Computed values

Within EAM (force field), hexagonal CoNiCu2 (P-6m2, hexagonal) is found to have an elastic constant C44 of 48.06 GPa, a Poisson's ratio (Hill average) of 0.295, a longitudinal speed of sound in a polycrystal of 4.964 km/s, a transverse speed of sound in a polycrystal of 2.676 km/s and an elastic Debye temperature of 394.0 K.
Within SevenNet-l3i5 (machine-learned potential), CrCo2PtN (P4/mmm) is found to have an elastic constant C44 of 63.56 GPa, a Poisson's ratio (Hill average) of 0.359, a longitudinal speed of sound in a polycrystal of 5.598 km/s, a transverse speed of sound in a polycrystal of 2.623 km/s and an elastic Debye temperature of 393.6 K.
Within PBEsol, tetragonal Sr2FeAsO6 (I4/m, tetragonal) (ferromagnetic) (remark: doubtful) is found to have an elastic constant C44 of 69.56 GPa and a median energy of the optical transitions of 4.582 eV.
LaFAt2 (R3m) was studied in PET-MAD-S 1.6+D3(BJ) (machine-learned potential), where its elastic constant C44 equals 9.32 GPa and its Poisson's ratio (Hill average) equals 0.270.
tetragonal Cs2InH4F (P4/mmm, tetragonal) was studied in SevenNet-0 (machine-learned potential), where its elastic constant C44 equals 8.64 GPa, its Poisson's ratio (Hill average) equals 0.239, its longitudinal speed of sound in a polycrystal equals 2.892 km/s, its transverse speed of sound in a polycrystal equals 1.693 km/s and its elastic Debye temperature equals 194.5 K.
trigonal Ba3CaRu2S9 (P-3m1, trigonal) was studied in MACE-MPA-0 (machine-learned potential), where its elastic constant C44 equals 16.38 GPa, its Poisson's ratio (Hill average) equals 0.392, its longitudinal speed of sound in a polycrystal equals 4.318 km/s, its transverse speed of sound in a polycrystal equals 1.822 km/s and its elastic Debye temperature equals 211.6 K.
Within MACE-MPA-0 (machine-learned potential), rhombohedral YNi4SnAl2 (R-3m, rhombohedral) (with the lattice vectors of YNi4GaAl2) is found to have an elastic constant C44 of 44.68 GPa, a Poisson's ratio (Hill average) of 0.359, a longitudinal speed of sound in a polycrystal of 5.222 km/s, a transverse speed of sound in a polycrystal of 2.451 km/s and an elastic Debye temperature of 335.3 K.
In the lab, CdSe (P63mc) shows a Poisson's ratio of 0.37, a longitudinal speed of sound of 3.86 km/s (300 K), a transverse speed of sound of 1.54 km/s (single crystal, 300 K, piezoelectrically active shear mode) and a Debye temperature of 181 K. Within r2SCAN, zinc-blende cadmium selenide is found to have an elastic constant C44 of 22.69 GPa, a Poisson's ratio (Hill average) of 0.366, a longitudinal speed of sound in a polycrystal of 3.635 km/s, a transverse speed of sound in a polycrystal of 1.670 km/s and an elastic Debye temperature of 182.5 K.
tetragonal Cu2CoAl4 (P4/mmm, tetragonal) was studied in MACE-MPA-0 (machine-learned potential), where its elastic constant C44 equals 69.54 GPa, its Poisson's ratio (Hill average) equals 0.314, its longitudinal speed of sound in a polycrystal equals 6.390 km/s, its transverse speed of sound in a polycrystal equals 3.328 km/s and its elastic Debye temperature equals 461.3 K.
tetragonal Pu2InSi (P4/mmm, tetragonal) was studied in PET-OMat-S (machine-learned potential) (remark: not the ground state), where its elastic constant C44 equals 59.65 GPa, its highest zone-centre vibration of the computed cell equals 210.3 cm⁻¹, its Poisson's ratio (Hill average) equals 0.347, its longitudinal speed of sound in a polycrystal equals 2.749 km/s, its transverse speed of sound in a polycrystal equals 1.330 km/s and its elastic Debye temperature equals 156.7 K.
tetragonal YInOTe2 (P4/nmm, tetragonal) was studied in MACE-MPA-0 (machine-learned potential), where its elastic constant C44 equals 9.31 GPa, its Poisson's ratio (Hill average) equals 0.262, its longitudinal speed of sound in a polycrystal equals 3.116 km/s, its transverse speed of sound in a polycrystal equals 1.770 km/s and its elastic Debye temperature equals 195.1 K.
Within MACE-MPA-0 (machine-learned potential), WFeIr2 (P4/mmm) is found to have an elastic constant C44 of 199.7 GPa, a Poisson's ratio (Hill average) of 0.243, a longitudinal speed of sound in a polycrystal of 5.545 km/s, a transverse speed of sound in a polycrystal of 3.231 km/s and an elastic Debye temperature of 443.3 K.